Computed values

interstitial H in amorphous In-Si-O with an In/Si atomic ratio of 5/1 (model 3 (155 atoms/cell), Fermi level at EC, reservoir ½H₂) was studied in HISS (remark: a learned potential made the glass; the activation energy is too high, to judge by measurements on In-Ga-Zn oxides), where its lowest formation energy plus long-range migration barrier (charge +1) equals 0.50 eV.
H_i in amorphous InGaZnO₄ with a low mass density of 4.75 g/cm³ (sample-averaged, EF = CBM, ½H₂ reference) was studied in HISS (remark: a learned potential made the glass; the activation energy is too high, to judge by measurements), where its lowest formation energy plus long-range migration barrier (charge +1) equals 0.85 eV.